Calculations on Ti2HfCN2 (space group I4mm) (-2.4% biaxial strain in the (001) plane) with DFT (PBEsol) yield a DOS within ~0.2 eV of EF of 0.293 states/eV per atom, a strain energy Es of 28.16 meV atom⁻¹ and an average in-plane stress (tensile positive) of -19.18 GPa.